ωB97X-D3(BJ) run on gaseous CrO2H(OiPr)⁺, doublet, rearranged, cation of: hydrido(isopropoxo)dioxochromium finished: shortest Cr–O interatomic distance = 1.514 Å, shortest Cr–H interatomic distance = 2.466 Å